First-principles data

1. Bi₂Ge₃Se₆ (R3m, No. 160): r²SCAN calculated density 6.29 g/cm³, ΔE vs. competing phases 86 meV per atom, cohesive energy (E_coh) 3.09 eV/atom, Fermi-level density of states 0.17 per eV per atom
2. ZrTi2H4 (Fd-3m): r²SCAN formation energy per atom -0.53 eV/atom